Calculated properties

When rhombohedral ordered BiSe0.5S0.5 in R3m, rhombohedral is calculated with DFT-PBEsol, the volumetric mass density is 8.687 g/cm^3, the mean distance to the closest neighbouring atom is 2.935 Å, the a is 3.792 Å, the unit-cell edge length c is 24.36 Å and the average distance from the Bi site to its 6 nearest neighbors is 2.987 Å.